DFT results

orthorhombic Co3Ga2Ni3 [Pmmm, #47] was studied in PBEsol+SOC, where its calculated Eg equals 0.00 eV.